Computed values

compound; case; theory; remark; result
monocation [Cu(CH2N5)(H2O)5]⁺ in water solution; "octahedral, doublet, ligand bound by 1 ring N; ligand, in any protonation state: 5-aminotetrazolate"; ωB97M-V/SMD//B3LYP-D4 with no outer waters; -; "WBI between Cu and the donor N atom in the ligand ring 0.28; smallest WBI between Cu and a coordinated water molecule 0.06; largest Cu–O(water) Wiberg bond index 0.17"
a-SiO2 with a surface OH coverage of 4.1 per nm²; "HfCl4 adsorbed on a full inhibitor layer of butyltrihydroxysilane (bound by Si(nBu)(OH)3 + H* → SiC4H11O2* + H2O; 2.8 per nm²), less one molecule per cell,, 1.45 nm² cell"; ωB97M-V//r2SCAN+rVV10; "not checked against measurements; one patch of a glass that a learned potential made; the slab has a lower form"; adsorption energy of the intact molecule, negative when bound -1.77 eV